C6H16I2N2Pd (C2/c), at 2 GPa
functional: r²SCAN
remark: doubtful
hole mass (harmonic mean over directions): 1.825 m_e

ordered Ba1.5Sr0.5Ti2O5 (I4/mmm)
functional: PBEsol+U
net magnetic moment: 0.04 μB/atom

CoRu3W (Cm)
functional: PBEsol
volume: 13.2 Å³/atom

Cu2HgSiS2Se2 (Fmm2)
functional: r2SCAN0
theoretical band gap: 2.26 eV

CdIn4P4S (R3m), -1% isotropic strain within the (0001) plane
functional: HSE06
strain normal to the (0001) plane: 0.602 %

Ga2S3 (Cm), +1.6% uniaxial deformation along [001]
functional: r²SCAN
mean electron effective mass: 0.35 m_e

AuPdSb4 (P4/mmm)
functional: WC
formation energy: -0.12 eV/atom

CdPbSnTe3 (Imm2)
functional: r²SCAN
formation energy: -0.38 eV/atom

Mg3N4PbSr (Cm), uniaxial [001] strain of +3%, laterally clamped
functional: r²SCAN
energy relative to the unstrained cell: 6.255 meV/atom
uniaxial stress, positive in tension: 4.654 GPa

BiCu2ScSe4 (I-42m)
functional: PBEsol
volume: 25.3 Å³/atom

Nb3Si2Zr (Fmm2), +1% isotropic strain within the (010) plane
functional: PBEsol
volume: 16.8 Å³/atom

Cl4MoOTl (C2), +1% uniaxial deformation along [001]
functional: r²SCAN
largest spin moment on one atom: 0.851 μB

Ga2Hf3 (P4/mbm), under biaxial strain of +3% in the (001) plane, other dimensions fixed
functional: optB88-vdW
density of states within about 0.2 eV of the Fermi level: 1.121 states/eV per atom

O3PbV (P21/m), moments aligned ferromagnetically
functional: HSE06
net magnetic moment: 0.20 μB/atom

CoCu8Ti7 (Pmm2)
functional: PBEsol
density of states within about 0.4 eV of the Fermi level: 0.678 states/eV per atom

Y2NiGe3 (P6/mmm)
functional: PET-OMat-S (machine-learned potential)
formation energy: -0.76 eV/atom